{"formula": "MgNb3Fe8", "sg": "R3m", "xc": "r2SCAN", "bulk modulus [GPa]": 148}
{"formula": "In2AuS3Cl", "sg": "#166", "xc": "r2SCAN", "volume [Å³ per atom]": 23.3}